compound, space group, system, functional, remark, result
CuAu-ordered Ga0.5Al0.5As, -, "iron at an interstitial site (Fe_i), an ordered alloy, with the pure elements as reservoirs", HSE06 hybrid DFT, a lower state may be missing; a hybrid suits this metal reservoir poorly; not checked against measurements, formation energy with the Fermi level at midgap 1.67 eV; most stable charge state with the Fermi level at midgap 1 e; formation energy in the +2 charge state with the Fermi level at the valence band maximum 0.51 eV; formation energy in the +1 charge state with the Fermi level at the valence band maximum 0.74 eV; formation energy in the 0 charge state with the Fermi level at the valence band maximum 2.39 eV
3C-SiC, F-43m, "carbon-on-silicon antisite defect paired with nitrogen incorporated on the carbon sublattice (C_Si–N_C), 3C polytype, charge 0, C3v symmetry, local vibrational mode: the only one, mostly of atoms other than the defect's C and N, 2-fold degenerate, in a phonon gap", PBEsol at r²SCAN's lattice, "its lab check passed, but had no case like this", harmonic wavenumber 698 1/cm
"organosilicate glass (SiCOH) in porous form (methyl:Si = 2:3, cell formula Si27C18O45H54)", -, "reaction Si-CH3 + H2S → Si-SH + CH4 of one molecule with one Si-CH3 bond, at one 1.84 Å bond picked for a low transition state, with the attacked Si bonded to 3 O and 1 C, and the leaving C to 3 H and 1 Si at angles of 111°, 111° and 112° to the bond", rev-vdW-DF2 on r²SCAN+rVV10 geometries, the same calculation in r2SCAN+rVV10 missed its lab check on reaction energies; the glass is a bond-switching model, overall reaction energy from the separated molecule and glass to the reacted glass and gaseous by-product (negative if exothermic) -0.61 eV
cyclo-CH2CH2CH2CH2CH2CH2CH2CH2 adsorbed on Ir(100), -, -, r²SCAN+rVV10//rev-vdW-DF2, the same calculation in rev-vdW-DF2 missed its lab check, "adsorption energy E_ads (negative = bound) -1.10 eV; E_f (vs. CH4(g), H2(g)) 5.09 eV"
a-InGaZnO (In:Ga:Zn = 1:3:6), -, "O atom (bonded to 1 In, 1 Ga and 1 Zn at 1.84 to 2.12 Å) (the higher in coupling of 2 such), defect-free, quenched sample 5", LAK on r²SCAN geometries, such values missed their lab check; a learned potential made the glass, C_Q(¹⁷O) 5.00 MHz
amorphous Ga-Zn mixed oxide with a molar Ga-to-Zn ratio of 5:1, -, "Ga atom (bonded to 4 O at 1.81 to 1.86 Å) (the higher in coupling of 2 such), defect-free, quenched sample 6", LAK on r²SCAN geometries, "such values missed their lab check; a learned potential made the glass; the sign means little, as η is near 1", C_Q(⁷¹Ga) 14.2 MHz
Al(CH3)3* → Al(CH3)2* + CH3* on PF3-precovered (3.2 nm⁻²) Al/Ni-terminated NiAl(110), -, 0.94 nm² cell, r²SCAN+rVV10//rev-vdW-DF2, this method puts whole depositions too far uphill; it may split as it lands, "reaction energy relative to isolated adsorbed species, without coadsorbate interactions -0.49 eV"
"RuOF4 + SiH2Cl2 → RuO(SiHCl2)F3 + HF (silylation, gas phase)", -, -, transition-state theory with Eckart tunneling on ωB97M-V//ωB97X-D3(BJ), not checked against measurements, decadic logarithm of the fraction of reactive collisions in the infinite-pressure limit at 100 °C -23.6; decadic logarithm of the fraction of reactive collisions in the infinite-pressure limit at 200 °C -19.8; decadic logarithm of the fraction of reactive collisions in the infinite-pressure limit at 300 °C -17.2; decadic logarithm of the fraction of reactive collisions in the infinite-pressure limit at 400 °C -15.4
PtAl2, Fm-3m, "fluorite-type structure, in tension along [211], other stresses relaxed", r2SCAN meta-GGA, past the first instability in r2SCAN, smallest Christoffel matrix eigenvalue ρv² over all directions at 7.5% tensile strain 7.9 GPa
alpha-Al2O3, R-3c, "hafnium incorporated on the aluminum sublattice paired with a missing oxygen atom (Hf_Al–v_O), charge -1, spin 1, about C1 symmetry, nucleus: Hf with 5 O at 2.09 to 2.40 Å, part of the defect and with the most spin", DD-PBE0 on HSE06 geometries, "hardly checked against measurements for such a metal; the ground state is unsure; the orbital term is left out, and may be large; the isotropic part lacks core polarization", isotropic component of the ¹⁷⁷Hf hyperfine tensor 10.7 MHz; axial part (A∥ − A_iso)/2 of the ¹⁷⁷Hf hyperfine tensor 1.39 MHz
a-Ga2O3, -, "O atom (bonded to 3 Ga; 3.96 Å from the defect) at interstitial H (charge +1; as a hydroxyl; nearest metals Ga at 2.4 Å, Ga at 2.4 Å, Ga at 2.5 Å, Ga at 2.5 Å and Ga at 2.6 Å)", HSE06 on r²SCAN geometries, such values missed their lab check; a learned potential made the glass, C_Q(¹⁷O) 6.62 MHz
Si2CN4, Aea2, platinum incorporated on the silicon sublattice (Pt_Si), DD-RSH-CAM, -, "nearest-neighbour distance dNN of Pt (neighbour: N), charge +2 1.86 Å; off-center distance of the Pt dopant, charge state +2 0.28 Å; nearest-neighbour distance dNN of Pt (neighbour: N), charge +1 1.91 Å; off-center distance of the Pt dopant, charge state +1 0.36 Å; nearest-neighbour distance dNN of Pt (neighbour: N), charge 0 1.96 Å; off-center distance of the Pt dopant, charge state 0 0.41 Å"
hexagonal La2O3, -, "nickel incorporated on the lanthanum sublattice (Ni_La), net spin 3 μB at charge 0 and 2 μB at charge -1", HSE06 hybrid DFT, the host also self-traps holes; such energies were too low in their lab check, vertical emission energy for radiative capture of a hole by the defect in charge state -1 0.36 eV; vertical photoionization energy for hole emission from charge state 0 3.01 eV
Nb4N3, I4/mmm, "platinum impurity atoms dissolved, rich limits set by the pure elements or spontaneous vacancies, ignoring other compounds", r2SCAN meta-GGA, this method missed its lab check, "Q (V_Nb mechanism, equilibrium, Nb-rich, from the most stable site) 4.84 eV; equilibrium activation energy Q for diffusion via Nb vacancies in the N-rich limit, measured from its lowest-energy site 3.21 eV"
the aqueous cleavage of the Si-O bond of Si(OH)2F-OSiH3 (a cluster model of SiO2) by water, -, "1 further explicit water, in pure water, associative path", DLPNO-CCSD(T)/CBS//B3LYP-D4 plus ωB97M-V/SMD solvation, "this method missed its lab check; in ωB97M-V/SMD it lies below a neighboring minimum, so is no barrier from that side", Gibbs energy ΔG of the Si–O bond-breaking transition state TS3 at 25 °C referenced to infinitely separated reactants 57.7 kJ/mol
amorphous In-Ga-Zn oxide (In:Ga:Zn = 3:2:1), -, "O atom (neighbours Ga at 1.94 Å (which has 5 O), Ga at 1.96 Å (4 O), In at 2.20 Å (4 O), In at 2.54 Å (6 O); 2.74 Å from the defect) at an O vacancy with one H 2.8 Å away (charge 0; as H on metal; the missing O was bonded to 1 In, 1 Ga and 2 Zn; the metals nearest to the vacant site are Ga at 2.0 Å, In at 2.0 Å, Zn at 2.2 Å, Zn at 2.5 Å and In at 3.6 Å)", LAK on r²SCAN geometries, a learned potential made the glass; it may ionize in a larger cell; this form is never the stable one in HSE06, Ns↑ − Ns↓ in the atom's PAW sphere 0.013 electrons; p-electron spin moment of the atom within its PAW sphere 0.085 electrons